{"compound": "SnS2", "space_group": "Fd-3m, No. 227", "system": "tellurium dopant on a sulfur site, substituted fraction x = 1/32", "method": "HSE06", "substitution energy [eV]": 0.75}
{"compound": "GaIr2CaSi", "system": "film, in (100) orientation,, film thickness ~8 Å, plane indexed on the ordered lattice", "method": "r2SCAN", "density of states within about 0.2 eV of the Fermi level [states/eV per atom]": 0.413}
{"compound": "Al5In3N7P", "space_group": "P3m1, No. 156", "system": "neutral antisite indium on the aluminum sublattice (site 5 of 5), 48-atom cell, chemical potentials of the pure elements", "method": "r2SCAN", "defect formation energy [eV]": 1.85}
{"compound": "In2Pt", "space_group": "I4/mcm, No. 140", "system": "(101) slab, 4.2 Å slab", "method": "AM05", "work function [eV]": 4.15}
{"compound": "AlGa2As3", "space_group": "Cc, No. 9", "system": "tellurium dopant on an arsenic site (site 3 of 3), substituted fraction x = 1/24", "method": "r2SCAN", "computed widest gap near the Fermi level [eV]": 1.380, "computed gap between filled and empty levels [eV]": 0.000}
{"compound": "Ga2PtY2", "space_group": "C2/m, No. 12", "system": "(010) slab, 6.4 Å slab", "method": "PBEsol", "surface energy [J/m2]": 1.56}
{"compound": "FeSi2", "space_group": "P4/mmm, No. 123", "system": "niobium dopant on a silicon site, substituted fraction x = 1/16", "method": "PBEsol", "density of states within about 0.4 eV of the Fermi level [states/eV per atom]": 0.485}
{"compound": "Ni6CoMn", "space_group": "C2/m, No. 12", "system": "neutral antisite cobalt on the manganese sublattice, 32-site supercell", "method": "r2SCAN", "mean outward shift of the defect site's first shell of neighbours [Å]": -0.030, "largest shift of a host atom [Å]": 0.040}
{"compound": "CsRbCd2P2", "space_group": "P-3m1", "system": "(11-20) surface, 8.8 Å film", "method": "HSE06", "ionization energy [eV]": 3.77}
{"compound": "AlCsH2", "space_group": "Cmcm, No. 63", "system": "(100) slab, 14.8 Å slab", "method": "HSE06", "surface energy [J/m2]": 0.32}
{"compound": "SnAg2GeTe4", "space_group": "Fmm2, No. 42", "system": "neutral vacancy on the tellurium sublattice (site 1 of 2), 32-site supercell", "method": "PBEsol", "density of states within about 0.4 eV of the Fermi level [states/eV per atom]": 0.218}
{"compound": "Mg2Cd3S2Se3", "space_group": "Cm", "system": "Be substituting for Mg (next to 1 S and 3 Se), 1 in 6", "method": "PBEsol", "remark": "doubtful: it relaxed to a cell whose proportions differ from the given one's by over 8%", "computed widest gap near the Fermi level [eV]": 1.141, "computed gap between filled and empty levels [eV]": 1.141}